Computed values

According to HSE06, AgAuS (Cc, No. 9) has a computed bandgap energy of 1.15 eV.
At the r²SCAN level, TlSiTe2 (Pbam, No. 55) shows a computed bandgap energy of 0.56 eV.
According to DD-r2SCANH with spin-orbit coupling, Cs2LiAuCl6 (I4/mmm, No. 139) has a computed bandgap energy of 3.32 eV.
At the HSE06 level, AgAuF4 (P4/mbm, No. 127) shows a computed bandgap energy of 2.63 eV.
At the HSE06 level, KZnScTe3 (Cmcm, No. 63) shows a computed bandgap energy of 1.76 eV.
At the GW (G₀W₀@r2SCAN) level, K5NaP2 (Pmmn) shows a computed bandgap energy of 1.16 eV.
According to r2SCAN+U, RbFeF4 (P4/mbm, No. 127) has a computed bandgap energy of 3.61 eV.
According to HSE06, K2ThF6 (P-62m) has a computed bandgap energy of 8.99 eV.
At the HSE06 level, AuInSiSe4 (C2/c, No. 15) shows a computed bandgap energy of 2.19 eV.
According to HSE06, Cs2NaCuH6 (I4/mmm, No. 139) has a computed bandgap energy of 2.66 eV.
According to r²SCAN, YbAuIn (P-62m, No. 189) has a computed bandgap energy of 0.00 eV.
At the r2SCAN+rVV10 level, AgZrCl7 (C2/m, No. 12) shows a computed bandgap energy of 0.54 eV.